Formula  Case  Theory  Remark  Result
Si_Ga substitutional defect at the 180° DW on (21-30) in wz-GaN  IDB*-type boundary kinked every 2½ cells, advancing by displacement of its kinks, defect in the +1 charge state, 87 Å² of wall per defect  HSE06 on r2SCAN+rVV10 geometries  not checked against measurements; uncorrected for its images' field, which can attract the wall  energy of attraction between the defect and the domain wall (negative if they repel) 0.185 eV; absolute value of the defect energy difference between the two domains 0.000 eV
V_O at the 180° (010) domain wall in orthorhombic Pca2_1 Hf0.5Zr0.5O2  with the tetragonal pattern reversed and the polar layers in register, which is locally Pbca, cations ordered in planes that alternate along c, charge 0, defect at (0.25, 0.25, 0.25) of the non-polar parent's cell, 4-fold O site, one defect per 53 Å² of wall  r2SCAN+rVV10  not checked against measurements  energy of attraction between the defect and the domain wall (negative if they repel) 0.002 eV; absolute value of the defect energy difference between the two domains 0.026 eV
co-substituted Sc_Al–O_N pair at the 180° (21-30) DW in wurtzite-phase AlN  array of kinks spaced 2.5 cells apart on an IDB*, wall moves as the kinks move, defect of charge +1 with its members at (0.333, 0.667, 0) and (0.333, 0.667, 0.5) of the non-polar parent cell, wall area 82 Å²/defect  LDA on r2SCAN+rVV10 geometries  not checked against measurements; uncorrected for its images' field, which can attract the wall  energy of attraction between the defect and the domain wall (negative if they repel) 0.153 eV; absolute value of the defect energy difference between the two domains 0.271 eV
Y in place of Hf paired with a vacancy of O at the 180° domain wall on (010) in polar orthorhombic (Pca21) Hf0.5Zr0.5O2  with the tetragonal pattern reversed and the polar layers in register, which is locally Pbca, cations ordered in planes that alternate along c, charge +1, defect at (0, 0, 0) and (-0.25, -0.25, -0.25) of the non-polar parent's cell, 3-fold O site, one defect per 53 Å² of wall  r2SCAN on r2SCAN+rVV10 geometries  not checked against measurements; uncorrected for its images' field, which can attract the wall  energy of attraction between the defect and the domain wall (negative if they repel) -0.013 eV; absolute value of the defect energy difference between the two domains 0.697 eV
Hf in place of Zr at the 180° domain wall on (100) in polar orthorhombic (Pca21) ZrO2  with the tetragonal pattern reversed and the polar layers in register, charge 0, defect at (0, 0, 0) of the non-polar parent's cell, one defect per 51 Å² of wall  r2SCAN on r2SCAN+rVV10 geometries  not checked against measurements  energy of attraction between the defect and the domain wall (negative if they repel) 0.004 eV; absolute value of the defect energy difference between the two domains 0.000 eV
proton bound to O at the 180° domain wall on (11-20) in R3c LiNbO3  for the Y wall, with a charge-+1 defect at (0.625, 0.875, 0.25) in rhombohedral coordinates of the non-polar parent and a wall defect density of 1 per 82 Å²  HSE06 on r2SCAN+rVV10 geometries  not checked against measurements; uncorrected for its images' field, which can attract the wall  energy of attraction between the defect and the domain wall (negative if they repel) 0.105 eV; absolute value of the defect energy difference between the two domains 0.017 eV
Lu in place of Al at the 180° domain wall on (21-30) in wurtzite AlN  an IDB* with a kink every 2½ cells, whose step moves those kinks, charge 0, one defect per 82 Å² of wall  r2SCAN+rVV10  not checked against measurements  energy of attraction between the defect and the domain wall (negative if they repel) 0.040 eV; absolute value of the defect energy difference between the two domains 0.000 eV
B_Al substitutional defect at the 180° DW on (10-10) in wz-AlN  zigzag inversion domain boundary (IDB*), charge state q = 0, one defect per 93 Å² of wall  r2SCAN+rVV10  not checked against measurements  energy of attraction between the defect and the domain wall (negative if they repel) 0.158 eV; absolute value of the defect energy difference between the two domains 0.000 eV
a vacancy of O at the 180° domain wall on (100) in polar orthorhombic (Pca21) HfO2  with the tetragonal pattern reversed and the polar layers in register, charge +1, defect at (0.25, 0.75, 0.25) of the non-polar parent's cell, 3-fold O site, one defect per 51 Å² of wall  HSE06 on r2SCAN+rVV10 geometries  not checked against measurements; the wall slides freely from some places; uncorrected for its images' field, which can attract the wall  energy of attraction between the defect and the domain wall (negative if they repel) 0.615 eV
Y in place of Al at the 180° domain wall on (10-10) in wurtzite AlN  the zigzag inversion boundary IDB*, at -2% biaxial strain across the polar axis, charge 0, one defect per 92 Å² of wall  LDA on r2SCAN+rVV10 geometries  not checked against measurements  energy of attraction between the defect and the domain wall (negative if they repel) 0.041 eV; absolute value of the defect energy difference between the two domains 0.000 eV
V_Al–O_N complex at the 180° (11-20) domain wall in wurtzite AlN  armchair inversion domain boundary, charge state -2, defect pair at (0.333, 0.667, 0) and (0.333, 0.667, -0.5) in the nonpolar parent cell, wall area 107 Å² per pair  PBEsol on r2SCAN+rVV10 geometries  not checked against measurements; the defect partly reverses its neighbours; uncorrected for its images' field, which can attract the wall  energy of attraction between the defect and the domain wall (negative if they repel) 0.270 eV; absolute value of the defect energy difference between the two domains 0.826 eV
Y_Hf–V_O at the head-to-tail 90° (011) DW in o-HfO2 (Pca21)  a twin that exchanges b and c, by the operation (a,c,b), charge +1, defect at (0, 0, 0) and (0.25, -0.25, -0.25) of the non-polar parent's cell, 3-fold O site, one defect per 74 Å² of wall  PBEsol on r2SCAN+rVV10 geometries  not checked against measurements; the periodic cell distorts the wall's potential step; the wall slides freely from some places; uncorrected for its images' field, which can attract the wall  energy of attraction between the defect and the domain wall (negative if they repel) 0.664 eV
lanthanum replacing hafnium paired with a vacancy of oxygen at the 180-degree domain wall on (010) in polar orthorhombic (Pca21) HfO2  Pbca-type wall reversing the tetragonal pattern but keeping polar-layer registry, q = +1 complex involving a 3-coordinate O site, at (0, 0, 0) and (-0.25, -0.25, 0.25) in the paraelectric parent cell, one per 53 Å² of wall  PBEsol on r2SCAN+rVV10 geometries  not checked against measurements; uncorrected for its images' field, which can attract the wall  energy of attraction between the defect and the domain wall (negative if they repel) -0.013 eV; absolute value of the defect energy difference between the two domains 0.000 eV
Ca substituting for Ba at the 180° domain wall on (100) in tetragonal BaTiO3  a, b lattice-matched to SrTiO3, defect charge 0 e, position (0, 0, 0) in fractions of the non-polar parent unit cell, 1 defect/65 Å² of domain wall  PBEsol on r2SCAN+rVV10 geometries  not checked against measurements; the defect partly reverses its neighbours  energy of attraction between the defect and the domain wall (negative if they repel) 0.001 eV; absolute value of the defect energy difference between the two domains 0.000 eV
Y substituting for Zr at the 180° domain wall on (010) in ferroelectric orthorhombic (Pca2_1) ZrO2  defect of charge -1 at (0, 0, 0) in paraelectric parent coordinates, one per 54 Å² of wall, tetragonal pattern unreversed, polar layers unshifted  HSE06 on r2SCAN+rVV10 geometries  not checked against measurements; uncorrected for its images' field, which can attract the wall  energy of attraction between the defect and the domain wall (negative if they repel) 0.147 eV; absolute value of the defect energy difference between the two domains 0.003 eV
Si substituting for Hf at the 180° domain wall on (100) in ferroelectric orthorhombic (Pca2_1) HfO2  defect of charge 0 at (0, 0, 0) in paraelectric parent coordinates, one per 51 Å² of wall, tetragonal pattern unreversed, polar layers unshifted  r2SCAN on r2SCAN+rVV10 geometries  not checked against measurements; the fixed cell favours places midway through a step; the wall is held partway through a step, so it depends on the defects' spacing  energy of attraction between the defect and the domain wall (negative if they repel) 0.687 eV
Hf_Al substitutional defect at the 180° DW on (21-30) in wz-AlN  inversion domain boundary (IDB*) stepping via migration of its kinks, kink spacing 2½ cells, +2% biaxial strain normal to the polar axis, q = +1, 82 Å² of wall per defect  r2SCAN+rVV10  not checked against measurements; uncorrected for its images' field, which can attract the wall  energy of attraction between the defect and the domain wall (negative if they repel) 0.093 eV; absolute value of the defect energy difference between the two domains 0.000 eV
Fe in place of Ti paired with a vacancy of O at the head-to-tail 90° domain wall on (101) in tetragonal PbTiO3  charge +1, defect at (0.5, 0.5, 0.5) and (0.5, 0.5, 1) of the non-polar parent's cell, one defect per 89 Å² of wall  PBEsol on r2SCAN+rVV10 geometries  not checked against measurements; the periodic cell distorts the wall's potential step; uncorrected for its images' field, which can attract the wall  energy of attraction between the defect and the domain wall (negative if they repel) 0.108 eV; absolute value of the defect energy difference between the two domains 0.426 eV
oxygen vacancy located in the (100) 180° domain wall of tetragonal BaTiO3  a, b lattice-matched to SrTiO3, defect charge +2 e, position (0, 0.5, 0.5) in fractions of the non-polar parent unit cell, 1 defect/65 Å² of domain wall  r2SCAN+rVV10  not checked against measurements; uncorrected for its images' field, which can attract the wall  energy of attraction between the defect and the domain wall (negative if they repel) 0.040 eV; absolute value of the defect energy difference between the two domains 0.000 eV
Al substituting for Hf at the 180° domain wall on (110) in ferroelectric orthorhombic (Pca2_1) Hf0.5Zr0.5O2  with the tetragonal pattern reversed and the polar layers in register, cations ordered in planes that alternate along c, charge -1, defect at (0, 0, 0) of the non-polar parent's cell, one defect per 74 Å² of wall  LDA on r2SCAN+rVV10 geometries  not checked against measurements; uncorrected for its images' field, which can attract the wall  energy of attraction between the defect and the domain wall (negative if they repel) 0.072 eV; absolute value of the defect energy difference between the two domains 0.000 eV
aluminum replacing hafnium paired with a vacancy of oxygen at the 180-degree domain wall on (010) in polar orthorhombic (Pca21) HfO2  Pbca-type wall reversing the tetragonal pattern but keeping polar-layer registry, q = +1 complex involving a 3-coordinate O site, at (0, 0, 0) and (0.25, -0.25, -0.25) in the paraelectric parent cell, one per 53 Å² of wall  HSE06 on r2SCAN+rVV10 geometries  not checked against measurements; uncorrected for its images' field, which can attract the wall  energy of attraction between the defect and the domain wall (negative if they repel) -0.024 eV; absolute value of the defect energy difference between the two domains 0.346 eV
H⁺ bonded to N at the 180° (10-10) domain wall in wurtzite AlN  zigzag inversion domain boundary (IDB*), charge state q = +1, one defect per 185 Å² of wall  PBEsol on r2SCAN+rVV10 geometries  not checked against measurements; uncorrected for its images' field, which can attract the wall  energy of attraction between the defect and the domain wall (negative if they repel) 0.550 eV; absolute value of the defect energy difference between the two domains 0.000 eV